Calculated properties

## Ga dangling bond (backed by three N) with added F near the interface of SiO2 on the polar faces of GaN, interface 1 (SiO2 on Ga-polar GaN(0001)), 0.7 Å into the GaN
r²SCAN results
remark: one site in one model; the site was built around H, so may be tight; a lower structure may be missing; not checked against measurements
binding energy (positive if bound) relative to interstitial F 4.9 Å into the GaN (Fermi level at mid-gap of GaN): 3.44 eV
binding energy (positive if bound) relative to interstitial F 4.9 Å into the GaN (Fermi level at the CBM of GaN): 3.39 eV